{"formula": "Al2Ti6C", "sg": "Fm-3m, No. 225", "xc": "BEEF-vdW", "remark": "doubtful: it includes the strain energy of another functional's geometry", "enthalpy of formation [eV per atom]": -0.41}